DFT results

crystal; space group; case; functional; remark; result
NbMo₂S₃Se₃; P3m1; -; LDA+SOC; -; average DOS within approximately ±0.2 eV of the Fermi level 0.312 states/eV per atom
Ru₂CuAl₆; C2/m; -; AM05; -; average DOS within approximately ±0.2 eV of the Fermi level 0.209 states/eV per atom
CuPTe₃; Cmc2₁; -; DFT (LDA); -; average DOS within approximately ±0.2 eV of the Fermi level 0.189 states/eV per atom
ScGa₂Al₂; I4/mmm; -; DFT (LDA); -; average DOS within approximately ±0.2 eV of the Fermi level 0.474 states/eV per atom
Zr₃MoRu₂Si₃; Amm2; -0.5% uniaxial deformation along [001]; DFT-PBEsol; doubtful: the average over energy may be far from the value at the Fermi level itself, and can even change the other way; average DOS within approximately ±0.2 eV of the Fermi level 0.356 states/eV per atom
VBiO₃; Pm3̄m; -; r2SCAN+SOC; not the ground state; "average DOS within approximately ±0.2 eV of the Fermi level 0.678 states/eV per atom; maximum local spin moment 1.493 Bohr magnetons; magnitude of the largest atomic orbital magnetic moment 0.071 Bohr magnetons"
PdAu₃Ga₆; P3m1; -; MS-PBEl; -; average DOS within approximately ±0.2 eV of the Fermi level 0.307 states/eV per atom
chromium monosilicide; P2₁/c; -3% uniaxial deformation along [100], cell otherwise fixed; DFT-PBEsol; -; "average DOS within approximately ±0.2 eV of the Fermi level 0.621 states/eV per atom; strain energy E_s 16.14 meV/atom; applied uniaxial stress (σ > 0 for tension) -15.36 GPa"